Calculated properties

With r²SCAN+U+rVV10, we obtain for CuCrF$_8$ in Cmcm, no. 63 a calculated least direct gap of 1.16 eV.

Calculations on PtAu$_2$O$_5$ in P2$_1$/m, no. 11 with r2SCAN yield a formation energy of -0.27 eV/atom.

Calculations on MnRu$_3$Si$_4$ in Im-3m, no. 229 with r2SCAN yield a bulk modulus of 273 GPa.

With r²SCAN+DMFT at 600 K with a fixed double counting, paramagnetic, we obtain for TiPdAu$_3$ in Cm, no. 8 (double counting: fixed, bands: r2scan, kelvin: 600) a paramagnet's gap by DMFT of 0.0 eV, a mass enhancement by DMFT of 1.10, a paramagnet's largest lasting local moment along one axis by DMFT of 0.10 μB and a largest instantaneous local moment along one axis by DMFT of 1.61 μB.